optB88-vdW//rev-vdW-DF2 run on step from cyclo[CCCH2CH2CCHCH2CH]* and O* (initial state) to cyclo[CCCH2CH2CCCH2CH]* and OH* (final state) on the Ru(0001) facet (remark: not checked against measurements) finished: reaction energy (each species adsorbed separately) = 0.38 eV